Relaxed structures from a DFT study of Gd on Ta's site in Ta2O5 (C2/c)

They can include metastable forms and reference structures, such as a clean host or a free molecule. Learned potentials proposed many of the starting structures, and made any amorphous part.

A periodic cell (GdO50Ta19, net moment 2 μB), relaxed in DD-RSH-CAM with forces of up to 0.14 eV/Å left:
70
Lattice="6.4114 -7.3006 0.0282 -7.7548 -2.4335 5.341 -5.068 -7.3006 -5.3974" pbc="T T T"
Ta -1.016 -13.299 -4.133
O -5.737 -7.102 -4.12
Ta -3.655 -10.834 -3.952
Gd -3.665 -6.172 -3.89
O -1.752 -10.067 -3.382
O -1.832 -14.904 -3.335
O 1.996 -11.735 -2.77
O -4.233 -9.357 -2.848
O -0.793 -12.414 -2.568
O -7.208 -9.964 -2.602
O -0.837 -7.537 -2.608
O -3.266 -11.742 -2.071
O 3.153 -9.371 -1.998
O -3.268 -6.978 -1.802
Ta -7.847 -8.513 -1.479
Ta -4.225 -13.276 -1.377
Ta -1.405 -10.889 -1.431
O -6.066 -7.819 -1.397
Ta -1.447 -6.075 -1.397
O -6.046 -12.75 -1.345
O 0.335 -10.213 -1.259
Ta 2.104 -6.099 -1.306
O 0.343 -5.427 -1.314
Ta 2.125 -10.91 -1.218
Ta -4.295 -8.503 -1.193
O -2.558 -14.301 -0.678
O -8.808 -11.906 -0.748
O -2.439 -9.394 -0.669
O 3.92 -6.954 -0.679
O -2.458 -4.527 -0.655
O -5.024 -14.916 -0.525
O 1.457 -2.712 -0.163
O -4.918 -10.02 -0.135
O 1.491 -7.572 -0.133
O -4.92 -5.114 -0.114
O -7.774 -14.44 0.1
O -1.487 -11.924 0.056
O -7.822 -9.464 0.062
O -1.482 -2.209 0.073
O -1.422 -7.041 0.159
O -10.214 -10.228 0.492
O -3.968 -12.54 0.64
O -3.957 -7.658 0.702
O 2.403 -5.159 0.672
O -3.939 -2.737 0.723
Ta -8.515 -10.958 1.196
Ta -8.538 -6.085 1.245
O -6.716 -11.633 1.285
Ta -2.109 -8.53 1.253
O -6.74 -6.734 1.294
Ta -2.139 -3.663 1.253
Ta -4.952 -11.004 1.423
O -0.331 -9.196 1.382
Ta 1.432 -8.507 1.438
Ta -4.965 -6.083 1.425
O -0.334 -4.26 1.392
O -3.128 -10.056 2.006
O -3.083 -5.219 2.018
O -9.443 -7.551 2.08
O -5.65 -9.484 2.5
O 0.838 -6.924 2.463
O -5.574 -4.624 2.541
O -8.509 -5.041 2.735
O -2.12 -7.582 2.805
O -4.637 -2.072 3.332
O -4.607 -6.991 3.356
Ta -2.785 -10.918 3.943
Ta -2.762 -6.12 3.943
O -0.985 -10.268 4.098
Ta -5.613 -3.628 4.091
